First-principles data

Zr6RhAl2 (space group P-62m), Hg substituting for Al, 1 in 6 by vdW-DF-cx (remark: doubtful: it includes the strain energy of another functional's geometry) => substitution energy -0.07 eV
HfNi₂Si₂ (space group No. 129), zirconium replacing hafnium (ZrHf), on 1 of 8 sublattice sites by r2SCAN+SOC => substitution energy -0.32 eV
Ba₂TiRuO₆ (space group No. 123), phosphorus replacing oxygen (PO) (next to 2 Ru), on 1 of 18 sublattice sites by SevenNet-l3i5 (machine-learned potential) => substitution energy 4.32 eV
Sc₂Ag₃Ga₂ (space group No. 12), silicon replacing gallium (SiGa), on 1 of 8 sublattice sites by DFT (r2SCAN) => substitution energy 0.03 eV
Rb₂AuCl (space group No. 166), sulfur replacing chlorine (SCl), on 1 of 7 sublattice sites by DFT (r2SCAN) => substitution energy 3.32 eV
Zn₂SnSiP₄ (space group No. 82), selenium replacing phosphorus (SeP), on 1 of 16 sublattice sites by DFT (r2SCAN) => substitution energy 0.72 eV
Ti₂TaW₂N₅ (space group No. 156), sulfur replacing nitrogen (SN) (next to 3 Ta and 3 Ti), on 1 of 20 sublattice sites by hybrid DFT (HSE06) => substitution energy 2.20 eV
HfZrNb2Sn2 (space group I4mm), Sb substituting for Sn (next to 4 Hf, 4 Nb and 1 Zr), 1 in 10 by r2SCAN+rVV10+SOC (remark: doubtful: it includes the strain energy of another functional's geometry) => substitution energy -0.56 eV
rhombohedral BaBiO3 (space group R-3), Ga substituting for Bi (site 1 of 2), 1 in 6 by PET-OMat-S+D3(BJ) (machine-learned potential) => substitution energy -0.81 eV
Ca₃ZnN (space group No. 221), arsenic replacing nitrogen (AsN), on 1 of 8 sublattice sites by DFT-PBEsol (remark: doubtful) => substitution energy 1.15 eV
plutonium trihydride (space group No. 164), hafnium replacing plutonium (HfPu), on 1 of 12 sublattice sites by DFT-PBEsol => substitution energy -0.28 eV
β-niobium subcarbide (space group No. 162), scandium replacing niobium (ScNb), on 1 of 18 sublattice sites by hybrid DFT (HSE06) (remark: doubtful: it includes the strain energy of another functional's geometry) => substitution energy 0.75 eV
Sr2CdO3 (space group Imm2), Hg substituting for Cd, 1 in 5 by optB88-vdW (remark: doubtful: it includes the strain energy of another functional's geometry) => substitution energy 0.94 eV
HgBa₂CuO₄ (space group No. 123), gold replacing copper (AuCu), on 1 of 4 sublattice sites by vdW-DF-cx (remark: doubtful: it includes the strain energy of another functional's geometry) => substitution energy 1.90 eV
RbFe2Te3 (space group C2221), Rh substituting for Fe, 1 in 8 by hybrid DFT (HSE06) (remark: doubtful: it includes the strain energy of another functional's geometry) => substitution energy 0.22 eV
CaTl₂O₄ (space group No. 63), indium replacing thallium (InTl), on 1 of 12 sublattice sites by r2SCAN+rVV10 => substitution energy -2.60 eV
β-gallium(II) selenide (space group No. 194), lithium replacing gallium (LiGa), on 1 of 16 sublattice sites by HSE06+D3(BJ) (remark: doubtful: it includes the strain energy of another functional's geometry) => substitution energy 1.05 eV
chalcopyrite magnesium germanium phosphide, molybdenum replacing germanium (MoGe), on 1 of 10 sublattice sites by hybrid DFT (HSE06) (remark: doubtful: it includes the strain energy of another functional's geometry) => substitution energy 1.35 eV
Ti₄BN₂ (space group No. 63), arsenic replacing nitrogen (AsN), on 1 of 12 sublattice sites by PET-OMAD-S (machine-learned potential) => substitution energy 5.15 eV
Hf₆NiSi₂ (space group No. 189), aluminum replacing silicon (AlSi), on 1 of 6 sublattice sites by PET-MAD-S 1.6 (machine-learned potential) => substitution energy 1.06 eV
anti-CdI2-type dititanium oxide, phosphorus replacing oxygen (PO), on 1 of 9 sublattice sites by DFT (LDA) (remark: doubtful: it includes the strain energy of another functional's geometry) => substitution energy 5.44 eV
wolframite-type MgWO4 (space group P2/c), Cu substituting for Mg, 1 in 4 by hybrid DFT (HSE06) => substitution energy 4.96 eV
NbMo₂Se₄Te₂, bismuth replacing molybdenum (BiMo) (next to 6 Se) in a sheet, on 1 of 6 sublattice sites by N12 (remark: doubtful: it includes the strain energy of another functional's geometry) => substitution energy 3.64 eV
Pb₂Sn₄S₃Se₃ (space group No. 10), antimony replacing tin (SbSn) (site 1 of 2), on 1 of 8 sublattice sites by rev-vdW-DF2 (remark: doubtful: it includes the strain energy of another functional's geometry) => substitution energy 1.07 eV
Ta₂WMo (space group No. 225), manganese replacing molybdenum (MnMo), on 1 of 8 sublattice sites by rSCAN (remark: doubtful: it includes the strain energy of another functional's geometry) => substitution energy 0.51 eV
Ba₃SrPt (space group No. 166), lanthanum replacing strontium (LaSr), on 1 of 7 sublattice sites by DFT-PBEsol => substitution energy 1.17 eV
Ti₂Ru (space group No. 123), gold replacing ruthenium (AuRu), on 1 of 8 sublattice sites by DFT-PBEsol => substitution energy 1.05 eV
Zr₂TiNb₂N₅ (space group No. 107), selenium replacing nitrogen (SeN) (next to 2 Nb and 4 Zr), on 1 of 25 sublattice sites by DFT (r2SCAN) => substitution energy 5.15 eV
RhAu7 (space group Fm-3m), Ga substituting for Au (next to 12 Au), 1 in 28 by PET-MAD-S 1.6 (machine-learned potential) => substitution energy -0.37 eV
W₂TiMoSe₈ (space group No. 8), niobium replacing tungsten (NbW) (site 2 of 2), on 1 of 4 sublattice sites by r2SCAN+D3(BJ)-ATM (remark: doubtful: it includes the strain energy of another functional's geometry) => substitution energy -1.04 eV
W₄STe₇ (space group No. 1), tantalum replacing tungsten (TaW) (site 1 of 4), on 1 of 8 sublattice sites by DFT (LDA) (remark: doubtful: it includes the strain energy of another functional's geometry) => substitution energy -0.79 eV
niobium monosulfide (space group No. 164), gold replacing niobium (AuNb), on 1 of 18 sublattice sites by DFT (r2SCAN) (remark: doubtful: it includes the strain energy of another functional's geometry) => substitution energy 2.73 eV